Computed values

We ran r2SCAN+rVV10 on Ba2ThMg2Bi4 [C2/m, #12] and found that its distance between the nearest magnesium and bismuth atoms is 2.89 angstrom, its distance between the nearest thorium and bismuth atoms is 3.24 angstrom and its distance between the nearest barium and bismuth atoms is 3.64 angstrom.
We ran r2SCAN on Y2Fe3Ru [P63/mmc, #194] and found that its wavelength of the reflectance dip is 420 nm and its reflectivity at the bottom of the spectral dip is 51 %.
We ran r2SCAN on Ba6Ir2In [Immm, #71] and found that its magnetization M is 0.08 μB/atom.
When Sr3B2N4 [P212121, #19] is calculated with r2SCAN shifted to the HSE06 gap, the energy at which direct absorption first reaches 1 per micrometre is 4.48 eV, the theoretical absorption edge offset above Eg is 0.55 eV, the energy at which direct absorption first reaches 10 per micrometre is 4.75 eV, the direct absorption coefficient at 589 nm is 0.00 per μm and the limiting efficiency of a 0.5-micrometre-thick solar cell based on the direct absorption spectrum is 0.0 %.
We ran r2SCAN+rVV10 on CsMgSbS3 [P21/m] and found that its VB1–VB2 splitting is 0.01 eV.
We ran r2SCAN+rVV10 on C2H6CsF2Ga [C2/c, #15] and found that its absolute value of eQV_zz/h at the gallium nucleus is 82.7 MHz and its maximum gallium nuclear quadrupole resonance (NQR) frequency is 43.0 MHz.
When La3Co2(CN)2N [I4/mmm, #139] is calculated with r2SCAN, the ΔEf is -0.78 eV per atom.
When PdIrTe3 [Cmc21, #36] is calculated with r2SCAN, the unscreened Drude ħω_p is 3.09 eV, the smallest eigenvalue of the unscreened plasma frequency tensor is 2.80 eV, the lowest plasmon energy is 18.24 eV, the absorptance averaged over the solar spectrum in the opaque limit is 49 %, the luminous transmittance of a 10 nm thick film is 29 % and the hyperbolic bandwidth is 0.00 eV.